Calculated properties

When AgZn2GaS4 (I-42m) is calculated with HISS, the theoretical HISS band gap is 3.25 eV and the offset of the lowest direct gap above the band gap calculated with HISS is 0.00 eV.
We ran HISS on tetragonal Hg2CdZnS4 (I-42m) and found that its theoretical HISS band gap is 1.80 eV and its offset of the lowest direct gap above the band gap calculated with HISS is 0.00 eV.
We ran HISS on tetragonal NaMgAs (P4/nmm) and found that its theoretical HISS band gap is 2.16 eV and its offset of the lowest direct gap above the band gap calculated with HISS is 0.00 eV.
When monoclinic Na3Zn2SbO6 (C2/m) is calculated with HISS, the theoretical HISS band gap is 5.01 eV and the offset of the lowest direct gap above the band gap calculated with HISS is 0.13 eV.
When monoclinic BaAg(SO4)2 (C2/m) is calculated with HISS, the theoretical HISS band gap is 3.27 eV and the offset of the lowest direct gap above the band gap calculated with HISS is 0.05 eV.
We ran HISS on Ag2CdZn3Ga2S8 (P1) and found that its theoretical HISS band gap is 3.20 eV and its offset of the lowest direct gap above the band gap calculated with HISS is 0.00 eV.
When stannite-type CuZn2InSe4 is calculated with HISS, the theoretical HISS band gap is 1.87 eV and the offset of the lowest direct gap above the band gap calculated with HISS is 0.00 eV.
We ran HISS on orthorhombic SrSn2O3 (Pnma) and found that its theoretical HISS band gap is 2.53 eV and its offset of the lowest direct gap above the band gap calculated with HISS is 0.07 eV.